DFT results

crystal; space group; method; result
RbBaNbS4; Pnma; r2SCAN meta-GGA; "mass density 3.51 g/cc; formation energy with respect to competing phases -47 meV/atom; cohesion energy 4.71 eV atom⁻¹"
B19 VPt; Pmma; r2SCAN+rVV10; magnetic moment per atom 0.00 μB/atom
ReAlSi; Cmcm; DFT-LDA; magnetic moment per atom 0.00 μB/atom
Lu2ThZrSb2; C2/m; r2SCAN+rVV10; magnetic moment per atom 0.00 μB/atom